When Cr on the Si site (CrSi) in β-SiC (3C polytype, charge 0, spin 1, about Td symmetry, nucleus: Si with 4 C at 1.89 Å, 5.34 Å from the atom with the most spin, mean of 12 alike) is calculated with HSE06 (remark: the isotropic part lacks core polarization), the smallest-magnitude principal value of the ²⁹Si hyperfine tensor is -0.32 MHz, the ²⁹Si principal hyperfine coupling constant (intermediate in magnitude) is -0.34 MHz and the largest-magnitude principal value of the ²⁹Si hyperfine tensor is -0.60 MHz.

We ran HSE06 on a Cr interstitial complexed with a substitutional Au atom (Cr_i–Au_Si) in c-Si (charge +1, spin 1, about C3v symmetry, nucleus: Si with 4 Si at 2.34 to 2.41 Å and 1 Cr at 2.50 Å, 2.5 Å from the atom with the most spin, mean of 3 alike) (remark: may be spin-contaminated; the isotropic part lacks core polarization) and found that its smallest-magnitude principal value of the ²⁹Si hyperfine tensor is 16.3 MHz, its ²⁹Si principal hyperfine coupling constant (intermediate in magnitude) is 20.4 MHz and its largest-magnitude principal value of the ²⁹Si hyperfine tensor is 26.1 MHz.